| compound | space group | case | functional | remark | average electron effective mass [m0] |
|---|---|---|---|---|---|
| trigonal zinc gallium sulfide | P-3m1, no. 164 | - | rev-vdW-DF2 | - | 0.21 |
| tetragonal Ta4Rh5P5 | I-4, no. 82 | at 4 GPa | HSE06 hybrid DFT | - | 0.50 |
| C6H4F4Cl2N2 | P-1 | - | HSE06+D3 | - | 4.47 |
| X2 phase yttrium monosilicate | - | -2% biaxial strain in the (001) plane | GGA-PBEsol | - | 0.56 |
| trigonal Ag2ReF6 | P-3m1, no. 164 | - | OFR2 | - | 0.51 |
| monoclinic Cs2HgSe2 | C2/m, no. 12 | +2.4% biaxial strain in the (001) plane | r2SCAN meta-GGA | - | 0.41 |
| cubic Ba2BiTaO6 | - | at 2.5 GPa | r2SCAN meta-GGA | - | 0.81 |
| triclinic C4H8N10O8 | P-1, no. 2 | at 1 GPa | r2SCAN+D3(BJ) | doubtful | 4.13 |
| rhombohedral Cs2Rb2KCuSb2 | R-3m, no. 166 | +2% biaxial strain in the (10-10) plane | r2SCAN meta-GGA | - | 0.22 |
| Cs3H2F | Cmmm | - | r2SCAN meta-GGA | - | 0.51 |
| Y3Ta2N5O2 | I4/mmm | - | GGA-PBEsol | - | 0.11 |
| rhombohedral zirconium orthogermanate | R-3m, no. 166 | - | GGA-PBEsol | - | 0.47 |